DFT results

BaMg3Ag2 (C2/m) by r2SCAN meta-GGA → spectral width of the hyperbolic regime 0.00 eV, mean interband ε″ (800–2500 nm) 44
Ba2AgAu3In4 (P-4m2) by r2SCAN meta-GGA → absorption cross section per unit volume of a small sphere in water from 400 to 700 nm 27 μm²/μm³, absorption cross section per unit volume of a small sphere in water from 700 to 1350 nm 5.0 μm²/μm³
Ca2YFe4SbO12 (P-1) by r²SCAN+U → occupation n_4d per Y atom 1.1, occupied Y 4d band center relative to the valence band maximum -3.13 eV, occupation n_3d per Fe atom 5.7, occupied Fe 3d band center relative to the valence band maximum -5.29 eV, occupation n_5s per Sb atom 0.7, occupied Sb 5s band center relative to the valence band maximum -8.62 eV
PdGeRuO6 (P42nm) by HSE06 hybrid DFT → theoretical electronic band gap 1.8 eV
Rb2UCl4F2 (C2/m) by r²SCAN+U shifted to the HSE06 gap → n_∞ 1.63, ion-clamped dielectric constant 2.66, refractive index at 589 nm 1.65, Δn (long-wavelength limit) 0.073, refractive-index anisotropy at 589 nm 0.081, constringence 47
Fr2Hg2F7 (C2/m) by r2SCAN meta-GGA → absorption cross section per unit volume of a small sphere in water from 400 to 700 nm 2.2 μm²/μm³, absorption cross section per unit volume of a small sphere in water from 700 to 1350 nm 15 μm²/μm³
Na4MgGe2Se6 (C2) by r2SCAN meta-GGA → energy above the convex hull 0.0 meV per atom, cohesive energy E_c 3.28 eV per atom, mass density 3.87 g/cm3
CsLi2ICl2 (P21/m) by r²SCAN+rVV10 shifted to the HSE06 gap → direct optical absorption onset E_onset at 1 μm⁻¹ 6.08 eV, theoretical absorption edge offset above E_g 0.10 eV, direct optical absorption onset E_onset at 10 μm⁻¹ 6.73 eV, direct absorption coefficient at 589 nm 0.00 per μm, limiting efficiency of a 0.5-micrometre-thick solar cell based on the direct absorption spectrum 0.0 %
Ce2Zn5Sn (Cmcm) by r2SCAN meta-GGA → occupation n_5s per Sn atom 1.4, centre of gravity of the occupied Sn 5s states with respect to the Fermi energy -7.50 eV, occupation n_5p per Sn atom 3.4, centre of gravity of the occupied Sn 5p states with respect to the Fermi energy -2.11 eV
cubic silicon diphosphide by r2SCAN meta-GGA → unscreened Drude plasma energy 2.80 eV, lowest plasmon energy 0.64 eV, energy width of the transparent range above the plasmon 0.96 eV, α_s (opaque sample) 56 %, light transmittance τ_v of a 10 nm layer 21 %, mean interband ε″ (800–2500 nm) 0.33
CaBi5 (Cmmm) by r²SCAN+rVV10 → CIE 1976 lightness 89, redness (a*) -1, CIE b* 1, C*_ab 2
InAsS4 (I-4) by HSE06 hybrid DFT → theoretical E_g (direct) 3.31 eV, theoretical band gap including spin-orbit coupling 2.93 eV
CsAgPdCl6 (P312) by r²SCAN+rVV10 shifted to the HSE06 gap → n_∞ 2.02, ion-clamped dielectric constant 4.07, Δn (long-wavelength limit) 0.158, refractive-index anisotropy at 589 nm 1.053, direct optical absorption onset E_onset at 1 μm⁻¹ 1.79 eV, theoretical absorption edge offset above E_g 0.05 eV
MgPaUO6 (P-31c) by r2SCAN meta-GGA → ΔE_f -3.5 eV per atom
Pd2MnIn (P4/mmm) by r2SCAN meta-GGA → ε_2 at 3 eV excluding the intraband (Drude) term 9.3, ε_2 at 5 eV excluding the intraband (Drude) term 7.8
HfTiPd2Cu2In2 (P-4m2) by r2SCAN meta-GGA → product of resistivity and electron mean free path along the least favourable axis 18.8 ×10⁻¹⁶ Ω m²